First-principles data

| compound | symmetry | case | theory | remark | result |
|---|---|---|---|---|---|
| NaMg(SO4)F·2H2O | P21/m | - | r2SCAN | - | calculated band gap 6.00 eV |
| Ca₄SbPO | I4mm, No. 107 | mobile holes (h⁺) | HSE06 + SOC | - | Seebeck coefficient at 900 K (doping 1e+18 per cm³) 625 μV/K; Seebeck coefficient at 900 K (doping 1e+19 per cm³) 429 μV/K; Seebeck coefficient at 900 K (doping 1e+20 per cm³) 247 μV/K; Seebeck coefficient at 900 K (doping 1e+21 per cm³) 113 μV/K |
| Ba₃HfNb₄O₁₅ | P4bm, No. 100 | - | r2SCAN | has imaginary modes; without LO-TO splitting | top optical phonon 881 cm⁻¹ |
| Gd₃ZnAlS₇ | P6₃, No. 173 | - | r2SCAN and HSE06 | signs depend on the cell's orientation | piezoelectric strain coefficient (d14) 1.4 pC/N; piezoelectric strain coefficient (d15) 2.9 pC/N; piezoelectric strain coefficient (d31) 4.0 pC/N; piezoelectric strain coefficient (d33) -16.8 pC/N |
| Y₂SnS₄ | C2/m, No. 12 | - | r2SCAN+rVV10 and r2SCAN | - | strongest infrared line 221 cm-1; strongest infrared line's intensity 1149 km/mol; total infrared intensity 4996 km/mol; highest polar longitudinal frequency 341 cm-1 |
| BaZnO₂ | P3₁21, No. 152 | - | r2SCAN | - | mean linear thermal expansion (1000 K) 11.3 ppm/K |
| RhSbS₄ | C2/m, No. 12 | mobile holes (h⁺) | HSE06 + SOC | - | Seebeck coefficient at 600 K (doping 1e+18 per cm³) 661 μV/K; Seebeck coefficient at 600 K (doping 1e+19 per cm³) 463 μV/K; Seebeck coefficient at 600 K (doping 1e+20 per cm³) 268 μV/K; Seebeck coefficient at 600 K (doping 1e+21 per cm³) 109 μV/K |
| Tl₂PaF₇ | C2/c, No. 15 | - | r2SCAN | - | calculated least direct gap with spin-orbit coupling 3.23 eV |
| CuC₂NH₂Br | P1̄, No. 2 | - | r2SCAN+rVV10 and r2SCAN | - | strongest infrared line 1442 cm-1; strongest infrared line's intensity 159 km/mol; total infrared intensity 393 km/mol; highest polar longitudinal frequency 3177 cm-1 |
| BiTe₂ | C2/m, No. 12 | conduction electrons | HSE06 + SOC | - | Seebeck coefficient at 900 K (doping 1e+18 per cm³) -8 μV/K; Seebeck coefficient at 900 K (doping 1e+19 per cm³) -76 μV/K; Seebeck coefficient at 900 K (doping 1e+20 per cm³) -171 μV/K; Seebeck coefficient at 900 K (doping 1e+21 per cm³) -65 μV/K |
| Gd₃AlO₆ | Cmc2₁, No. 36 | at a temperature of 300 K | r2SCAN | - | frequency below which heat is carried in 100 nm grains (50%) 65 cm-1; frequency below which heat is carried in 100 nm grains (90%) 291 cm-1 |
| AgAsO₂ | C2, No. 5 | - | r2SCAN | - | electron Frohlich coupling 3.06; electron polaron binding 133 meV; electron polaron mass 2.8 m_e; hole Frohlich coupling 4.02; hole polaron binding 183 meV; mean longitudinal polar phonon 42 meV |